Task: estimate the DFT-r2SCAN result for B2 Fe6 Ga1 (Immm, no. 71).
Answer: E(lowest collinear) − E(spin spiral) 0.0 meV per magnetic atom, canting angle from collinear alignment of the spin spiral's closest spins that rotate relative to each other 0.00 degrees and magnitude of the spin-spiral wave vector q 0 ° per nm

Q: What does r2SCAN+U give for α-NiMoO4?
A: The E(lowest collinear) − E(spin spiral) is 0.0 meV per magnetic atom, the canting angle from collinear alignment of the spin spiral's closest spins that rotate relative to each other is 0.00 degrees and the magnitude of the spin-spiral wave vector q is 0 ° per nm.

Q: What does r2SCAN+U give for Ba1 O4 Os1 (I41/amd, no. 141)?
A: The E(lowest collinear) − E(spin spiral) is 2.0 meV per magnetic atom, the magnitude of the spin-spiral wave vector q is 321 ° per nm, the pitch length of the magnetic spiral is 11 Å and the canting angle from collinear alignment of the spin spiral's closest spins that rotate relative to each other is 64 degrees.

Q: What does DFT-r2SCAN give for Li3 N2 Ni2 (Pmm2, no. 25)?
A: The E(lowest collinear) − E(spin spiral) is 0.0 meV per magnetic atom, the magnitude of the spin-spiral wave vector q is 0 ° per nm and the canting angle from collinear alignment of the spin spiral's closest spins that rotate relative to each other is 0.00 degrees.

Task: estimate the DFT-r2SCAN result for GdAlO3 perovskite (Pnma).
Answer: E(lowest collinear) − E(spin spiral) 0.0 meV per magnetic atom, canting angle from collinear alignment of the spin spiral's closest spins that rotate relative to each other 0.00 degrees and magnitude of the spin-spiral wave vector q 0 ° per nm

Q: What does DFT-r2SCAN give for Heusler Pd2MnAl (Fm-3m, no. 225)?
A: The E(lowest collinear) − E(spin spiral) is 0.0 meV per magnetic atom, the magnitude of the spin-spiral wave vector q is 0 ° per nm and the canting angle from collinear alignment of the spin spiral's closest spins that rotate relative to each other is 0.00 degrees.

Q: What does DFT-r2SCAN give for MnCoAl2 (I4/mmm)?
A: The E(lowest collinear) − E(spin spiral) is 0.0 meV per magnetic atom, the magnitude of the spin-spiral wave vector q is 0 ° per nm, the canting angle from collinear alignment of the spin spiral's closest spins that rotate relative to each other is 0.00 degrees and the fractional lowering of the spin-twist energy by competing exchange is 50 %.

Task: estimate the DFT-r2SCAN result for Fe1 Hf1 Si2 (Immm, no. 71).
Answer: E(lowest collinear) − E(spin spiral) 0.0 meV per magnetic atom, canting angle from collinear alignment of the spin spiral's closest spins that rotate relative to each other 0.00 degrees and magnitude of the spin-spiral wave vector q 0 ° per nm

Task: estimate the r2SCAN+U result for SrCu3O4 (Cmmm).
Answer: E(lowest collinear) − E(spin spiral) 0.2 meV per magnetic atom

Task: estimate the DFT-r2SCAN result for Al2 Fe1 Hf6 (P-62m, no. 189).
Answer: E(lowest collinear) − E(spin spiral) 0.0 meV per magnetic atom, magnitude of the spin-spiral wave vector q 0 ° per nm and canting angle from collinear alignment of the spin spiral's closest spins that rotate relative to each other 0.00 degrees

Q: What does r2SCAN+U give for Cr1 Fe1 O9 P1 Rb1 Tl1 V1 (C2/m, no. 12)?
A: The E(lowest collinear) − E(spin spiral) is 0.0 meV per magnetic atom, the canting angle from collinear alignment of the spin spiral's closest spins that rotate relative to each other is 0.00 degrees and the magnitude of the spin-spiral wave vector q is 0 ° per nm.

Q: What does r2SCAN+U give for Cu4MnFe3In8O20 (Pmm2)?
A: The E(lowest collinear) − E(spin spiral) is 4.6 meV per magnetic atom and the canting angle from collinear alignment of the spin spiral's closest spins that rotate relative to each other is 75 degrees.